crystal & symmetry & method & unit-cell edge length a [Å] & lab value \\
\hline
CuPd & Pm$\bar{3}$m & DFT-r2SCAN & 2.980 & a = 2.99 Å (CsCl type) \\